Computed values

| formula | symmetry | theory | stabilisation energy of the polar phase relative to the non-polar reference [meV/atom] | barrier height ΔE for switching the polarization from +P to −P [meV/atom] |
|---|---|---|---|---|
| Rb3Fe2GaO6 | P21 | r²SCAN, an upper bound | -4.2 | 6.9 |